HfSb in #198 was studied in HISS, where its calculated band gap equals 0.00 eV.
Within r2SCAN, a Pd2Te3(10-11) slab in #167 (thickness t = 8.6 Å) (remark: doubtful: it includes the strain energy of another functional's geometry) is found to have a surface energy of 0.49 J/m2.
Within r2SCAN+rVV10, the Na_Ba defect (site 2 of 2) in Ba2O3Zn in #15 (1/8 substitution) is found to have a net spin moment of the cell of 1 μB and a largest spin moment on one atom of 0.155 μB.
Within PBEsol, CoGa3Zr2 in #194 is found to have an elastic constant C33 of 272.9 GPa, an elastic constant C44 of 94.69 GPa, a Poisson's ratio (Hill average) of 0.253, a longitudinal speed of sound in a polycrystal of 5.682 km/s, a transverse speed of sound in a polycrystal of 3.268 km/s and an elastic Debye temperature of 432.3 K.
Within rev-vdW-DF2, an AlH4Li(001) slab in #88 (thickness t = 5.2 Å) (remark: doubtful: it includes the strain energy of another functional's geometry) is found to have a surface energy of 0.25 J/m2.
The Si_S defect (site 2 of 2) in S3Sc2 in #70 (1/24 substitution) was studied in PBEsol, where its net spin moment of the cell equals 2.052 μB and its largest spin moment on one atom equals 0.682 μB.
The V_Al^{×} defect (site 1 of 2) in Al2MgSe4 in #82 (35-atom simulation cell) was studied in HSE06, where its calculated widest gap near the Fermi level equals 1.262 eV, its calculated gap between filled and empty levels equals 0.933 eV, its net spin moment of the cell equals 1 μB and its largest spin moment on one atom equals 0.279 μB.
CuIn2La in #63 was studied in PBEsol, where its volume equals 22.7 Å³/atom.
The Cu_Nb defect in cubic pyrochlore Ca2Nb2O7 (1/8 substitution) was studied in r2SCAN, where its lattice constant a equals 10.37 Å, its mean distance from the doped site to its 6 nearest neighbours equals 1.920 Å and its change in volume per atom equals -1.924 %.
A sheet of CoMnTe2 in #115 (3-layer) was studied in LDA (remark: doubtful: the cells may be in different spin or electronic states, so their differences needn't come from the stated change), where its magnetic moment equals 0.65 μB/atom.
Within HSE06, the Ge_Si defect in Si3Zr5 in #162 (1/18 substitution) is found to have a substitution energy of 0.01 eV.
ZrTi6Sn2Si2 in R3m was studied in LDA (remark: doubtful: it includes the strain energy of another functional's geometry), where its energy of mixing from ZrTi6Sn4 and ZrTi6Si4 in the R-3m structure equals 46.70 meV/atom.
Within TASK, an ordered Mg0.2Zn0.8O(010) slab in #71 (thickness t = 8.5 Å) is found to have an ionization potential of 4.74 eV.
The V_As^{×} defect in AsKRb2 in #194 (32-atom cell, chemical potentials of the pure elements) was studied in r2SCAN, where its formation energy equals 2.95 eV.
The V_Sc^{×} defect in Al3CoCu2Sc2Zr in #38 (36-atom cell, chemical potentials of the pure elements) was studied in r2SCAN, where its formation energy equals 3.60 eV.
an AgAuSn(110) slab in #216 (thickness t = 13.6 Å) was studied in r2SCAN+SOC (remark: doubtful: it includes the strain energy of another functional's geometry), where its surface energy equals 0.76 J/m2.
AlO6Sb2Sc in #160 was studied in HSE06, where its shear modulus (Hill average) equals 42.72 GPa, its Young's modulus (Hill average) equals 111.9 GPa, its elastic constant C11 equals 214.3 GPa, its elastic constant C12 equals 100.5 GPa, its elastic constant C13 equals 34.08 GPa and its elastic constant C33 equals 150.8 GPa.
The V_Sc^{×} defect (4-fold site) in I3Sc2 in #12 (30-atom simulation cell) was studied in r2SCAN+D3(BJ), where its mean outward shift of the defect site's first shell of neighbours equals -0.165 Å and its largest shift of a host atom equals 0.294 Å.
Within PBEsol, Br3FeTl in #62 is found to have a lattice constant a of 9.120 Å, a lattice constant b of 3.798 Å, a lattice constant c of 15.07 Å, a density of 6.360 g/cm³, a mean distance to the nearest neighbour of 2.697 Å and a shortest distance between two atoms of 2.527 Å.
Ag2CdGeS4 in #121 was studied in HSE12, where its calculated smallest direct gap equals 2.020 eV. When Ag2CdGeS4 (orthorhombic, Pna2_1, Pna21) is measured, the band gap is 2.32 eV.
Within HSE06, a Ge2Mn2Yb(100) slab in #139 (thickness t = 3.9 Å) (remark: doubtful: it includes the strain energy of another functional's geometry) is found to have a surface energy of 1.09 J/m2.
F9GaSc2 in #164 was studied in LDA (remark: doubtful: it includes the strain energy of another functional's geometry), where its formation energy equals -3.71 eV/atom.
GaNi6Zn8 in #148 was studied in HSE06, where its calculated band gap equals 0.00 eV.
The Sb_Ge defect (12-fold site) in Ge7V10 in #162 (1/14 substitution) was studied in r2SCAN, where its substitution energy equals 1.17 eV.
Within PBEsol, In5Sr in #65 is found to have a lowest optical phonon at the zone centre (negative if imaginary) of 35.15 cm⁻¹.
Within mBEEF, Si substituting for Sn (site 1 of 2) in Ni6AuIn3Sn2 in Pmm2 (1 in 4) is found to have a density of states within about 0.4 eV of the Fermi level of 0.590 states/eV per atom.
Within HSE06, Sc substituting for Ta (site 1 of 2) in Ta2TiSiC4 in P3m1 (1 in 8) is found to have a substitution energy of -1.04 eV.
an InSe3Y(010) slab in #11 (thickness t = 4.1 Å) was studied in GW (G0W0 from PBE), where its calculated smallest direct gap equals 3.864 eV.
MoNb2S8Ta in #8 was studied in r2SCAN+D3(BJ), where its density of states within about 0.4 eV of the Fermi level equals 0.536 states/eV per atom.
Within r2SCAN, Sn substituting for Se in stannite Cu2CdGeSe4 in I-42m (1 in 16) is found to have a lattice constant a of 5.779 Å, a lattice constant c of 11.22 Å, a mean distance from the doped site to its 4 nearest neighbours of 2.649 Å and a change in volume per atom of 1.456 %.
Within PBEsol, the Bi_Fe defect in BFe in #63 (1/12 substitution) (remark: doubtful: it relaxed to a cell whose proportions differ from the given one's by over 8%) is found to have a substitution energy of 7.57 eV.
a FeB-type BTi(110) slab (thickness t = 5.4 Å) was studied in MACE-MPA-0 (machine-learned potential), where its surface energy equals 3.18 J/m2.